Calculated properties

PBEsol on HSE06 geometries run on alpha-aluminium oxide, Al self-interstitial, charge state -2, total spin 1/2, approximate point group C3 (remark: the state is in doubt) finished: combined contribution of all aluminum atoms to the net spin magnetisation = 0.65 electrons, combined contribution of all oxygen atoms to the net spin magnetisation = 0.35 electrons
r2SCAN on HSE06 geometries run on wurtzite aluminum nitride (P63mc), O–vacancy defect pair (O_N–Vac_Al), charge state -1, total spin 1/2, approximate point group C1 finished: combined contribution of all aluminum atoms to the net spin magnetisation = 0.00 electrons, combined contribution of all nitrogen atoms to the net spin magnetisation = 1.00 electrons, combined contribution of all oxygen atoms to the net spin magnetisation = 0.00 electrons